Computed values

the gas-phase protolysis MoO2I2 + H2O2 → MoO2(OOH)I + HI
functional: ωB97X-D3(BJ)
internuclear separation of the reacting Mo–I bond in the first reactant: 2.57 Å
Mo–I Mayer bond order in the first reactant (reacting bond): 1.12
Hirshfeld partial charge on the Mo atom of the first reactant: 0.75 e
length of the reacting H–O bond in the second reactant: 0.97 Å
H–O Mayer bond order in the second reactant (reacting bond): 0.98